{"formula": "silicon (111) surface strained by +3% with fluorine on two-thirds of its sites and nitrogen on the rest", "xc": "LDA", "remark": "counted from the hydrogen-terminated face", "induced surface stress [N/m]": 4.44}
{"formula": "germanium (111) surface strained by +3% with fluorine on two-thirds of its sites and arsenic on the rest", "xc": "DFT (PBEsol)", "remark": "counted from the hydrogen-terminated face", "induced surface stress [N/m]": 0.216}